1. GaS in P6_3mc: optB88-vdW (remark: doubtful) effective mass of electrons 0.19 m₀
2. ScGe2SbSe5, sheet: HSE06 (remark: doubtful) conduction band minimum below the vacuum level 4.04 eV
3. SnCs2BrClI4 in I4mm: PET-MAD-S 1.6 (machine-learned potential) E_f -1.38 eV/atom
4. ordered Ti3In0.5Al0.5C in P4/mmm, shear strain of +6.75% between the [001] and [100] directions: PBEsol mean nearest-neighbor separation 2.237 Å, shortest center-to-vertex distance in the C coordination polyhedron 2.078 Å, maximum first-shell bond length around carbon 2.090 Å
5. CaB3C3 in R3m: PBEsol bulk elastic modulus 142 GPa
6. Ga2Fe3Cr3 in Amm2: SevenNet-l3i5 (machine-learned potential) (remark: doubtful: it relaxed to a cell whose proportions differ from the given one's by over 8%) softest optical mode frequency at q = 0 (negative if unstable) 68.37 1/cm
7. MnCoS in F-43m: PBEsol calculated bandgap energy 0.00 eV
8. ordered Ge0.5Si0.5O2 in P2_1, under biaxial strain of -1.6% in the (001) plane: rigid-ion Morse (force field) average in-plane stress (tensile positive) -0.264 GPa
9. NbZrGeSi in R3m: PBEsol calculated bandgap energy 0.00 eV
10. Zn2MgO3 in Cm, under biaxial strain of -1% in the (010) plane: MACE-MPA-0+D3(BJ) (machine-learned potential) E(ε) − E(0) 1.282 meV/atom, average in-plane stress (tensile positive) -1.676 GPa
11. ordered NiSi0.25Ge0.75 in Pmn2_1, +3% [001] uniaxial strain, lateral dimensions fixed: r2SCAN calculated bandgap energy 0.00 eV
12. Ga5N2P2As in I-4m2: MACE-MPA-0 (machine-learned potential) (remark: without LO-TO splitting) highest phonon wavenumber at q = 0 (without LO–TO splitting) 379 1/cm
13. SrFe2PbO6 in P4/mmm, at 8 GPa: LDA relative volume variation -4.180 %
14. Mg3CdZn2O6 in Cm, +3% uniaxial strain along [010]: LDA (remark: doubtful) hole effective mass mh* harmonically averaged over directions 0.862 m₀
15. TiCrLiO4 in Imma: PBEsol maximum first-shell bond length around chromium 1.983 Å
16. MoSi7C8 in R3m, +1% [0001] uniaxial strain, lateral dimensions fixed: r2SCAN near-Fermi-level density of states (DOS, window half-width ≈ 0.4 eV) 0.116 states/eV per atom, E(ε) − E(0) 1.801 meV/atom, axial stress under uniaxial loading (tensile positive) 5.379 GPa